First-principles data

Nb<sub>3</sub>V<sub>2</sub>CN<sub>4</sub> in P3m1, #156 by HSE -> volume 9.9 Å³/atom
selenium dioxide in Pmc2<sub>1</sub>, #26, uniaxial strain ε = +3% along [010] by rVV10 (remark: doubtful: it relaxed to a cell whose proportions differ from the given one's by over 8%; without LO-TO splitting) -> top optical phonon 853 cm-1